Calculated properties

Calculations on Y2RhIrGa in Imm2 with r²SCAN yield a states at the Fermi level of 0.50 per eV per atom. Calculations on TiNiTl2O6 in No. 12 with r2SCAN+U yield a nearest neighbours (Ti–O) of 1.96 Å, a nearest neighbours (Ni–O) of 2.03 Å and a nearest neighbours (Tl–O) of 2.10 Å. Calculations on NaMnFeS3 in P21/m with r²SCAN yield a volume of 20.4 Å³/atom. Calculations on RhNiBi2O8 in No. 10 with r2SCAN+U yield a states at the Fermi level of 0.16 per eV per atom. Calculations on Sr2Au4AlSn3 in P-4m2 with r²SCAN yield a mean Bader charge (Sr) of 1.43 e, a mean Bader charge (Au) of -1.28 e, a mean Bader charge (Al) of 1.37 e and a mean Bader charge (Sn) of 0.30 e. Calculations on 121Sb Mössbauer spectroscopy of IrCaSb2 in No. 129 with r²SCAN yield a mean isomer shift against InSb of -0.29 mm/s. With r2SCAN+U shifted to the HSE06 gap, we obtain for Na2CrCl6 in P21/c a refractive index at 589 nm (nearly perpendicular to the ab plane) of 0.90, a refractive index at 589 nm (along b) of 1.10 and a refractive index at 589 nm (at 8° from a) of 1.40. Calculations on BaSnF4 in P4/nmm with r2SCAN+rVV10 yield an electron density of states mass of 1.9 m_e, an effective density of conduction states at 300 K of 6.6e+19 per cm³, a distance to the next conduction band of 0.00 eV, a hole mass of 2.5 m_e, a hole density of states mass of 9.2 m_e and an effective density of valence states at 300 K of 7.1e+20 per cm³. With r²SCAN, we obtain for Ga5CuRh6 in No. 65 a resistivity times mean free path along worst axis of 20.6 ×10⁻¹⁶ Ω m². With r2SCAN+U, we obtain for NpTlRbF6 in No. 163 a net magnetic moment of 0.33 μB/atom. With r²SCAN, we obtain for AgNi2Sc3 in No. 123 a unscreened plasma energy of free electrons of 5.40 eV, a least unscreened plasma energy over polarisations of 4.52 eV, a lowest plasmon of 12.17 eV, a plasmonic quality −ε1/ε2 at 633 nm of 0.21, a sunlight absorbed by an opaque piece of 40 % and a daylight through a 10 nm film of 49 %. Calculations on SnHf6C in No. 148 with r²SCAN yield a field gradient Vzz (C) of 0.63 ×10²¹ V/m² and a field gradient's asymmetry (C) of 0.00.